Simulation summary

1. intermetallic Pd$_3$AuGa$_4$ (space group R3): r²SCAN magnetic moment 0.00 μB per atom
2. barium copper phosphide (BaCuP) (space group P6$_3$/mmc), (10$\bar{1}$2) surface plane: r²SCAN surface energy σ 0.64 J m⁻²
3. La$_2$O$_4$ (space group C2/m), Na substituting for La: the study of a defect (r2SCAN, along one configuration coordinate) FWHM of the defect emission band at 300 K 0.79 eV, HR factor of the defect 13.3
4. Ba$_{12}$O$_5$Si$_3$ (space group Ia$\bar{3}$d), (1 0 0) surface plane: r²SCAN (remark: on the first side of (100), next to Ba and Si) H$_2$ dissociated-state energy with the fragments next to each other (r2SCAN meta-GGA) -1.30 eV
5. Hf2TiN2 (space group P63mc): r²SCAN volumetric mass density 11.11 g/cm3, formation energy with respect to competing phases 116 meV/atom, E$_{coh}$ per atom 6.92 eV/atom, electronic DOS g(E$_F$) 0.33 per eV per atom
6. Ca$_2$INaO$_6$ (space group P2$_1$/c): G₀W₀@r2SCAN theoretical fundamental band gap from G₀W₀ 5.95 eV
7. scandium titanium oxide (Sc$_2$TiO$_5$) (space group Cmc2$_1$): a search for hops corrected in HSE06 (with a learned potential, which alone relaxed some or all structures) lowest barrier to long-range interstitial Cu migration with the HSE06 hybrid functional 0.781 eV
8. CuIn2AsS2 (space group I-4m2): the study of doping limits (r2SCAN, against HSE06's band edges) E$_{CBM}$ − E$_{pin}$ for n-type doping -0.60 eV, Fermi-level limit for hole doping, measured upward from the top of the valence band 0.33 eV
9. barium copper zirconium sulfide (Ba$_2$Cu$_2$ZrS$_5$) (space group C2/m): r²SCAN formation energy -1.68 eV/atom
10. Fe5Pt (space group Cmmm), (331) surface: r²SCAN surface energy σ 2.49 J m⁻²
11. NbMnIr (space group Imma), neutral Ir vacancy, Ir-rich: r²SCAN energy of formation 3.28 eV
12. titanium vanadium oxide (Ti$_4$VO$_8$) (space group P1), (1 $\bar{1}$ 0) surface plane: r2SCAN+U+rVV10 (remark: may be polar) surface energy σ 1.07 J m⁻²
13. intermetallic Mn$_2$Pd$_7$Sn$_3$ (space group P$\bar{3}$m1), (11$\bar{2}$1) surface plane: r²SCAN surface energy σ 1.28 J m⁻²
14. Ga$_3$LuN$_{20}$O$_{56}$ (space group I$\bar{4}$): HSE06+D3 magnetic moment 0.00 μB per atom
15. H$_3$La$_2$O$_9$Sb$_3$ (space group Pnma): DD-RSH-CAM with spin-orbit coupling theoretical DD-RSH-CAM minimum direct gap minus fundamental gap 0.01 eV
16. Bi2Ti2O7 (space group Fd-3m): HSE magnetic moment 0.00 μB per atom
17. intermetallic CaPtCu$_4$ (space group Cmmm): r²SCAN magnetic moment 0.00 μB per atom
18. lead terbium oxide (Pb$_2$Tb$_2$O$_7$) (space group Fd$\bar{3}$m): r2SCAN+rVV10 cell volume per atom 13.8 Å³ per atom
19. SmRh3C (space group Pm-3m): r²SCAN (remark: 4f moments left out) magnetic moment 0.00 μB per atom
20. intermetallic Pr$_2$ZnBi$_4$ (space group P$\bar{4}$m2), (0 0 1) surface plane: r²SCAN (remark: on the Pr side of (001), next to Pr) H$_2$ dissociated-state energy with the fragments next to each other (r2SCAN meta-GGA) 0.63 eV
21. Sc6Mg5Hg (space group Cmmm): r2SCAN+rVV10 Wulff shape elongation 1.02, flatness of the minimum-surface-energy crystal shape 1.001, weighted surface energy of the Wulff shape 1.22 J m⁻², formation energy of a 5 nm nanoparticle 0.098 eV/atom, Wadell sphericity of the Wulff polyhedron 0.94
22. SrTi2Nb2O6 (space group P4/mmm): HSE magnetic moment 0.00 μB per atom
23. strontium gold aluminum germanide (SrAuAl$_4$Ge$_2$) (space group P4/mmm): r²SCAN cell volume per atom 20.9 Å³ per atom
24. Bi$_3$CuGe$_6$O$_{18}$ (space group P1): r2SCANh theoretical E$_g$ (direct) 1.88 eV, volumetric mass density 5.73 g/cm3, formation energy with respect to competing phases 95 meV/atom